Computed values

compound	space group	case	functional	remark	E_surf [J m-2]
hexagonal La-Pt-In compound LaPtIn(20-21) surface	P-62m, no. 189	-	r²SCAN	-	1.03
hexagonal Cu-Hf-Sn compound Cu₂HfSn(10-12) surface	P6₃/mmc, no. 194	-	r²SCAN	-	1.45
Sc4AgCd3	P4/mmm	(110) surface	r²SCAN	-	1.25
hexagonal Zr-Ti compound Zr₄Ti₃(11-20) surface	P6₃/m, no. 176	-	r²SCAN	-	1.89
Rh2NiSn	Fm-3m	(221) surface	r²SCAN	-	1.84
rhombohedral Cs₂GeTe₃O₁₂(11-20) surface	R-3m, no. 166	-	r²SCAN	-	1.12
cubic Y-Ni-Ru-Bi compound Y₈Ni₈RuBi₇(1 0 1) surface	F-43m, no. 216	-	r²SCAN	-	1.30
Pd5TlSb3	Cmcm	(011) surface	r²SCAN	perhaps lowered by a distortion	0.69